Computed values

| compound | symmetry | theory | remark | net moment [μB per atom] |
|---|---|---|---|---|
| YFeCoGe2 | I-4m2 | DFT-r2SCAN | - | 0.00 |
| Pr2ThCo4I | P-6m2 | DFT-r2SCAN | 4f moments left out | 0.00 |
| MgPt2 | I4/mcm | DFT-PBE | - | 0.00 |
| Ga2UO6 | Cm | r²SCAN+rVV10 | - | 0.00 |
| Al2Nb2Re2O15 | R-3m | DFT-r2SCAN | - | 0.00 |
| Li2CaMgF6 | I4_1/acd | DFT-r2SCAN | - | 0.00 |
| AcPd2In3 | P6/mmm | DFT-PBE | - | 0.00 |
| SnGeS3 | P2_1/c | r²SCAN+rVV10 | - | 0.00 |
| TlZrTe2 | P3m1 | r²SCAN+rVV10 | - | 0.00 |
| beryllium chromate | I-4 | r²SCAN+U | - | 0.00 |
| CuGeI3 | P2_1/m | r²SCAN+rVV10 | - | 0.00 |
| Na3ErCl6 | P-31c | r²SCAN+rVV10 | 4f moments left out | 0.00 |
| Nd2NiCuC4 | Pmm2 | DFT-r2SCAN | 4f moments left out | 0.00 |
| LaHSe | P6_3/mmc | r²SCAN+rVV10 | - | 0.00 |
| Li2TiTeO6 | Pnn2 | r²SCAN+rVV10 | - | 0.00 |
| Ca2Sc2Ru3H2 | I4/mmm | DFT-r2SCAN | - | 0.00 |
| TmTa3S6 | R32 | DFT-r2SCAN | 4f moments left out | 0.00 |
| UPt2 | Cmcm | DFT-r2SCAN | - | 0.00 |
| MgRhAs | Pnma | DFT-r2SCAN | - | 0.00 |
| NaThIr | Cmcm | r²SCAN+rVV10 | - | 0.00 |
| Sr5Al9 | R-3m | DFT-r2SCAN | - | 0.00 |
| Ca2LaSbO6 | P21/c | DFT-r2SCAN | - | 0.00 |
| rubidium orthosilicate | I-4 | DFT-r2SCAN | - | 0.00 |
| Li2ZnS2 | Fdd2 | DFT-r2SCAN | - | 0.00 |